Computed values

crystal	case	theory	calculated E_g [eV]
SnSSe	sheet, two layers, turned 180°, Se over S	PBE0@PBE	2.0